With hybrid DFT (HSE06), we obtain for TiBaAs₂ in P6₃/mmc ((0001) in-plane biaxial strain of +3.6%) a volume of 25.4 A^3/atom.

Calculations on EuSb₂O₄I in P4/mmm with DFT (r2SCAN) yield a volume of 17.9 A^3/atom.